Relaxed structures from a DFT study of (CH3)2NNH2 adsorbed on Ru(0001) precovered with 5.9 CH3 per nm²

They can include metastable forms and reference structures, such as a clean host or a free molecule. Learned potentials proposed many of the starting structures, and made any amorphous part.

A slab (C8H26N2Ru64), relaxed in rev-vdW-DF2 with the first 32 atoms held:
100
Lattice="10.8425 0 0 -5.4212 9.3898 0 0 0 25" pbc="T T F"
Ru 0 1.565 6
Ru 2.711 1.565 6
Ru 5.421 1.565 6
Ru 8.132 1.565 6
Ru -1.355 3.912 6
Ru 1.355 3.912 6
Ru 4.066 3.912 6
Ru 6.777 3.912 6
Ru -2.711 6.26 6
Ru 0 6.26 6
Ru 2.711 6.26 6
Ru 5.421 6.26 6
Ru -4.066 8.607 6
Ru -1.355 8.607 6
Ru 1.355 8.607 6
Ru 4.066 8.607 6
Ru 1.355 0.783 8.138
Ru 4.066 0.783 8.138
Ru 6.777 0.783 8.138
Ru 9.487 0.783 8.138
Ru 0 3.13 8.138
Ru 2.711 3.13 8.138
Ru 5.421 3.13 8.138
Ru 8.132 3.13 8.138
Ru -1.355 5.477 8.138
Ru 1.355 5.477 8.138
Ru 4.066 5.477 8.138
Ru 6.777 5.477 8.138
Ru -2.711 7.825 8.138
Ru 0 7.825 8.138
Ru 2.711 7.825 8.138
Ru 5.421 7.825 8.138
Ru 5.431 1.568 10.248
Ru 0.004 6.26 10.238
Ru 0.021 1.554 10.265
Ru 2.705 1.55 10.251
Ru 8.135 1.558 10.267
Ru -1.358 3.916 10.261
Ru 1.368 3.903 10.255
Ru 4.074 3.899 10.274
Ru 6.777 3.929 10.281
Ru -2.711 6.247 10.274
Ru 2.721 6.267 10.261
Ru 5.425 6.254 10.292
Ru -4.067 8.608 10.266
Ru -1.351 8.609 10.263
Ru 1.372 8.599 10.268
Ru 4.073 8.598 10.28
Ru 4.099 0.805 12.329
Ru 6.746 0.784 12.33
Ru 9.488 0.827 12.318
Ru -0.029 3.11 12.316
Ru 5.443 3.103 12.337
Ru 8.17 3.122 12.329
Ru 2.719 3.172 12.332
Ru 4.042 5.424 12.325
Ru -1.327 5.499 12.33
Ru 1.31 5.507 12.303
Ru -2.688 7.843 12.28
Ru -0.003 7.794 12.328
Ru 1.395 0.794 12.394
Ru 6.792 5.509 12.393
Ru 5.449 7.8 12.365
Ru 2.714 7.854 12.389
C 5.46 1.534 14.064
C 9.459 2.392 14.056
C 0.023 6.235 14.05
C 3.016 4.072 14.261
H 3.514 5.091 14.333
H 5.499 2.588 14.445
H -0.853 5.627 14.403
H 6.337 1.017 14.525
H 4.543 1.065 14.503
H 9.442 1.369 14.501
H -0.488 2.91 14.486
H 8.559 2.929 14.464
H 0.915 5.795 14.54
H -0.101 7.259 14.486
N 5.632 7.308 14.478
C 1.492 0.881 14.55
H -2.574 7.545 14.585
C 2.676 8.021 14.555
N 6.606 6.223 14.701
H 2.059 4.213 14.786
H 4.701 6.977 14.762
H 1.648 1.909 14.904
H 3.641 3.386 14.854
H 1.708 8.399 14.916
H 3.447 8.703 14.95
H 2.311 0.267 14.956
H 0.535 0.541 14.988
H 2.808 7.028 15.028
H 5.877 8.115 15.075
H 5.157 4.8 15.286
C -3.043 6.84 15.299
H -2.326 6.05 15.538
C 6.081 5.24 15.668
H 6.83 4.443 15.771
H -3.315 7.381 16.227
H 5.9 5.71 16.653

A slab (C8H26N2Ru64), relaxed in rev-vdW-DF2 with the first 32 atoms held:
100
Lattice="10.8425 0 0 -5.4212 9.3898 0 0 0 25" pbc="T T F"
Ru 0 1.565 6
Ru 2.711 1.565 6
Ru 5.421 1.565 6
Ru 8.132 1.565 6
Ru -1.355 3.912 6
Ru 1.355 3.912 6
Ru 4.066 3.912 6
Ru 6.777 3.912 6
Ru -2.711 6.26 6
Ru 0 6.26 6
Ru 2.711 6.26 6
Ru 5.421 6.26 6
Ru -4.066 8.607 6
Ru -1.355 8.607 6
Ru 1.355 8.607 6
Ru 4.066 8.607 6
Ru 1.355 0.783 8.138
Ru 4.066 0.783 8.138
Ru 6.777 0.783 8.138
Ru 9.487 0.783 8.138
Ru 0 3.13 8.138
Ru 2.711 3.13 8.138
Ru 5.421 3.13 8.138
Ru 8.132 3.13 8.138
Ru -1.355 5.477 8.138
Ru 1.355 5.477 8.138
Ru 4.066 5.477 8.138
Ru 6.777 5.477 8.138
Ru -2.711 7.825 8.138
Ru 0 7.825 8.138
Ru 2.711 7.825 8.138
Ru 5.421 7.825 8.138
Ru 2.729 1.546 10.265
Ru 8.143 1.55 10.265
Ru 0.007 1.557 10.252
Ru 5.416 1.559 10.27
Ru -1.345 3.926 10.26
Ru 1.354 3.914 10.26
Ru 4.078 3.91 10.257
Ru 6.779 3.915 10.261
Ru -2.693 6.241 10.268
Ru 0 6.264 10.266
Ru 2.724 6.267 10.285
Ru 5.421 6.255 10.265
Ru -4.062 8.613 10.264
Ru -1.336 8.607 10.265
Ru 1.356 8.593 10.273
Ru 4.057 8.602 10.272
Ru 1.329 0.816 12.337
Ru 6.772 0.808 12.324
Ru 9.533 0.8 12.338
Ru -0.004 3.09 12.32
Ru 5.473 3.118 12.339
Ru 8.105 3.112 12.309
Ru 2.717 3.16 12.304
Ru 4.042 5.436 12.343
Ru 1.381 5.466 12.323
Ru 6.77 5.52 12.337
Ru -2.721 7.802 12.312
Ru 0 7.826 12.321
Ru 5.458 7.802 12.328
Ru 4.044 0.767 12.385
Ru -1.334 5.456 12.386
Ru 2.702 7.835 12.393
C 6.794 2.358 14.046
C 6.768 7.051 14.048
C 0.006 1.616 14.085
C 2.721 4.637 14.058
H -3.156 7.558 14.443
C 3.888 0.78 14.535
H 9.919 1.149 14.504
H 6.793 1.316 14.464
H 0.005 2.663 14.486
H 5.905 2.88 14.491
H 7.697 2.864 14.474
H 2.68 3.602 14.482
H 3.645 5.099 14.5
H 1.838 5.181 14.478
C -1.305 5.309 14.541
H 6.76 6.025 14.499
H 5.897 7.595 14.497
H 0.875 1.098 14.555
N 2.95 7.963 14.621
H 3.782 8.568 14.594
H 0.435 7.46 14.742
H 3.03 0.205 14.916
H 4.809 0.336 14.938
H 3.807 1.81 14.92
H -2.128 4.678 14.911
H -0.361 4.89 14.925
H -1.431 6.315 14.972
H 3.263 7.05 15.004
N 2.011 8.581 15.533
C 0.895 7.673 15.725
H 1.209 6.706 16.18
H 0.149 8.147 16.376
H 8.928 0.204 16.611
C 2.68 8.891 16.793
H 3.082 7.983 17.294
H 1.957 9.375 17.464

A slab (C8H26N2Ru64), relaxed in rev-vdW-DF2 with the first 32 atoms held:
100
Lattice="10.8425 0 0 -5.4212 9.3898 0 0 0 25" pbc="T T F"
Ru 0 1.565 6
Ru 2.711 1.565 6
Ru 5.421 1.565 6
Ru 8.132 1.565 6
Ru -1.355 3.912 6
Ru 1.355 3.912 6
Ru 4.066 3.912 6
Ru 6.777 3.912 6
Ru -2.711 6.26 6
Ru 0 6.26 6
Ru 2.711 6.26 6
Ru 5.421 6.26 6
Ru -4.066 8.607 6
Ru -1.355 8.607 6
Ru 1.355 8.607 6
Ru 4.066 8.607 6
Ru 1.355 0.783 8.138
Ru 4.066 0.783 8.138
Ru 6.777 0.783 8.138
Ru 9.487 0.783 8.138
Ru 0 3.13 8.138
Ru 2.711 3.13 8.138
Ru 5.421 3.13 8.138
Ru 8.132 3.13 8.138
Ru -1.355 5.477 8.138
Ru 1.355 5.477 8.138
Ru 4.066 5.477 8.138
Ru 6.777 5.477 8.138
Ru -2.711 7.825 8.138
Ru 0 7.825 8.138
Ru 2.711 7.825 8.138
Ru 5.421 7.825 8.138
Ru 0.002 1.561 10.244
Ru -1.346 8.604 10.247
Ru 2.715 1.575 10.264
Ru 5.424 1.572 10.255
Ru 8.144 1.559 10.255
Ru -1.352 3.926 10.272
Ru 1.366 3.901 10.273
Ru 4.068 3.908 10.264
Ru 6.795 3.923 10.29
Ru 5.423 6.247 10.264
Ru -2.717 6.25 10.271
Ru -0.007 6.261 10.271
Ru 2.725 6.256 10.276
Ru -4.057 8.598 10.269
Ru 1.374 8.587 10.258
Ru 4.062 8.599 10.271
Ru 1.338 0.79 12.322
Ru 4.064 0.759 12.308
Ru 6.801 0.819 12.297
Ru 9.523 0.794 12.321
Ru -0.006 3.069 12.318
Ru 5.453 3.117 12.32
Ru 8.116 3.108 12.339
Ru 1.326 5.483 12.332
Ru 4.056 5.459 12.299
Ru -2.645 7.85 12.324
Ru 5.434 7.791 12.34
Ru -0.018 7.87 12.319
Ru 2.736 3.123 12.388
Ru -1.289 5.472 12.374
Ru 6.752 5.496 12.391
Ru 2.706 7.827 12.388
C -0.053 1.458 14.071
C 6.837 2.256 14.06
C -1.305 8.784 14.085
C -0.149 5.379 14.24
H 0.996 5.41 14.299
H 0.862 0.909 14.431
H 4.103 0.439 14.488
H 9.912 0.942 14.531
H 6.865 1.215 14.473
H 0.004 2.467 14.533
H 5.922 2.73 14.482
H 7.723 2.787 14.5
N 5.81 7.435 14.46
H -2.197 8.288 14.529
H -0.409 8.293 14.524
C 2.846 3.064 14.553
H 4.289 5.304 14.58
C 2.599 7.887 14.555
N 6.274 6.042 14.666
H -4.266 8.065 14.725
H -0.401 4.468 14.806
H -0.433 6.256 14.842
H 3.861 2.826 14.906
H 1.593 8.141 14.924
H 2.177 2.3 14.97
H 2.555 4.035 14.985
H 2.855 6.908 14.99
H 3.281 8.655 14.964
H -2.569 6.511 15.144
H 4.999 7.621 15.075
C 5.149 5.321 15.275
H 5.453 4.291 15.476
C -3.424 6.001 15.596
H 7.696 4.948 15.735
H 4.844 5.804 16.225
H -3.689 6.45 16.573

A slab (C8H26N2Ru64), relaxed in rev-vdW-DF2 with the first 32 atoms held:
100
Lattice="10.8425 0 0 -5.4212 9.3898 0 0 0 25" pbc="T T F"
Ru 0 1.565 6
Ru 2.711 1.565 6
Ru 5.421 1.565 6
Ru 8.132 1.565 6
Ru -1.355 3.912 6
Ru 1.355 3.912 6
Ru 4.066 3.912 6
Ru 6.777 3.912 6
Ru -2.711 6.26 6
Ru 0 6.26 6
Ru 2.711 6.26 6
Ru 5.421 6.26 6
Ru -4.066 8.607 6
Ru -1.355 8.607 6
Ru 1.355 8.607 6
Ru 4.066 8.607 6
Ru 1.355 0.783 8.138
Ru 4.066 0.783 8.138
Ru 6.777 0.783 8.138
Ru 9.487 0.783 8.138
Ru 0 3.13 8.138
Ru 2.711 3.13 8.138
Ru 5.421 3.13 8.138
Ru 8.132 3.13 8.138
Ru -1.355 5.477 8.138
Ru 1.355 5.477 8.138
Ru 4.066 5.477 8.138
Ru 6.777 5.477 8.138
Ru -2.711 7.825 8.138
Ru 0 7.825 8.138
Ru 2.711 7.825 8.138
Ru 5.421 7.825 8.138
Ru -0.003 1.564 10.268
Ru 2.721 1.577 10.262
Ru 5.438 1.556 10.255
Ru 8.141 1.552 10.276
Ru -1.346 3.915 10.254
Ru 1.368 3.899 10.269
Ru 4.07 3.909 10.266
Ru 6.782 3.921 10.291
Ru -2.712 6.253 10.277
Ru -0.009 6.264 10.266
Ru 2.725 6.252 10.261
Ru 5.431 6.254 10.269
Ru -4.071 8.596 10.263
Ru -1.347 8.605 10.252
Ru 1.363 8.611 10.251
Ru 4.077 8.621 10.278
Ru 1.386 0.774 12.304
Ru 4.027 0.757 12.307
Ru 5.422 3.087 12.33
Ru -0.021 3.152 12.334
Ru 8.182 3.15 12.322
Ru -1.36 5.46 12.343
Ru 1.362 5.518 12.311
Ru 4.054 5.465 12.288
Ru 0.037 7.815 12.334
Ru 2.683 7.807 12.315
Ru -2.677 7.851 12.309
Ru 6.752 0.841 12.361
Ru 9.49 0.774 12.399
Ru 2.697 3.156 12.389
Ru 6.739 5.494 12.389
Ru 5.419 7.79 12.354
C 2.794 0.023 14.043
C -1.262 3.986 14.067
C 1.321 7.073 14.062
C 6.244 1.796 14.238
H 5.538 2.693 14.297
H -2.547 8.359 14.421
H 1.864 0.492 14.456
H 3.635 0.56 14.536
C 2.508 3.206 14.547
H -0.365 3.44 14.461
H 8.691 3.519 14.54
H -1.186 5.028 14.474
H 1.288 6.053 14.515
N 5.717 7.436 14.48
H 0.414 7.616 14.454
H 2.202 7.597 14.507
C 9.538 0.667 14.559
H 4.183 5.354 14.564
N 6.176 6.052 14.722
H 5.711 1.024 14.819
H 7.139 2.103 14.799
H -4.389 8.072 14.807
H 1.655 2.599 14.888
H 2.362 4.222 14.945
H 3.537 9.197 14.939
H -0.275 0.603 14.951
H 9.09 1.565 15.006
H 3.421 2.788 15.001
H 4.884 7.629 15.059
C 5.027 5.328 15.282
H -2.696 6.558 15.286
H 5.305 4.283 15.451
C 7.273 6.044 15.708
H 7.546 4.999 15.899
H 4.705 5.788 16.239
H 6.96 6.521 16.657

A slab (C8H26N2Ru64), relaxed in rev-vdW-DF2 with the first 32 atoms held:
100
Lattice="10.8425 0 0 -5.4212 9.3898 0 0 0 25" pbc="T T F"
Ru 0 1.565 6
Ru 2.711 1.565 6
Ru 5.421 1.565 6
Ru 8.132 1.565 6
Ru -1.355 3.912 6
Ru 1.355 3.912 6
Ru 4.066 3.912 6
Ru 6.777 3.912 6
Ru -2.711 6.26 6
Ru 0 6.26 6
Ru 2.711 6.26 6
Ru 5.421 6.26 6
Ru -4.066 8.607 6
Ru -1.355 8.607 6
Ru 1.355 8.607 6
Ru 4.066 8.607 6
Ru 1.355 0.783 8.138
Ru 4.066 0.783 8.138
Ru 6.777 0.783 8.138
Ru 9.487 0.783 8.138
Ru 0 3.13 8.138
Ru 2.711 3.13 8.138
Ru 5.421 3.13 8.138
Ru 8.132 3.13 8.138
Ru -1.355 5.477 8.138
Ru 1.355 5.477 8.138
Ru 4.066 5.477 8.138
Ru 6.777 5.477 8.138
Ru -2.711 7.825 8.138
Ru 0 7.825 8.138
Ru 2.711 7.825 8.138
Ru 5.421 7.825 8.138
Ru -0.003 1.565 10.269
Ru 2.721 1.577 10.262
Ru 5.437 1.556 10.256
Ru 8.141 1.552 10.276
Ru -1.347 3.915 10.254
Ru 1.368 3.899 10.269
Ru 4.07 3.908 10.266
Ru 6.781 3.921 10.29
Ru -2.713 6.253 10.277
Ru -0.009 6.264 10.266
Ru 2.724 6.253 10.261
Ru 5.431 6.254 10.269
Ru -4.071 8.596 10.263
Ru -1.348 8.605 10.252
Ru 1.363 8.611 10.251
Ru 4.077 8.621 10.278
Ru 1.385 0.773 12.304
Ru 4.027 0.756 12.308
Ru 5.421 3.086 12.33
Ru -0.022 3.153 12.334
Ru 8.181 3.151 12.322
Ru -1.361 5.461 12.343
Ru 1.36 5.518 12.311
Ru 4.053 5.465 12.287
Ru 0.037 7.816 12.334
Ru 2.682 7.808 12.315
Ru -2.678 7.85 12.309
Ru 6.751 0.841 12.361
Ru 9.49 0.774 12.399
Ru 2.695 3.155 12.389
Ru 6.737 5.494 12.388
Ru 5.417 7.791 12.353
C 2.795 0.018 14.045
C -1.268 3.991 14.068
C 1.321 7.072 14.062
C 6.244 1.793 14.239
H 5.544 2.694 14.298
H -2.543 8.354 14.424
H 1.867 0.487 14.461
H 3.639 0.556 14.533
C 2.498 3.2 14.546
H -0.372 3.446 14.464
H 8.682 3.524 14.538
H -1.195 5.033 14.475
H 4.15 5.38 14.543
H 1.289 6.052 14.514
N 5.713 7.438 14.48
H 0.415 7.615 14.455
H 2.202 7.597 14.506
C 9.539 0.672 14.559
N 6.153 6.05 14.723
H 5.707 1.024 14.821
H 7.141 2.095 14.8
H -4.38 8.063 14.797
H -0.274 0.599 14.95
H 1.642 2.593 14.884
H 2.353 4.215 14.946
H 3.529 9.209 14.94
H 9.101 1.575 15.006
H 3.41 2.778 15.001
H 4.887 7.648 15.063
C 4.989 5.338 15.267
H -2.723 6.537 15.312
H 5.249 4.289 15.433
C 7.238 6.027 15.72
H 7.502 4.978 15.907
H 4.663 5.799 16.223
H 6.919 6.5 16.669
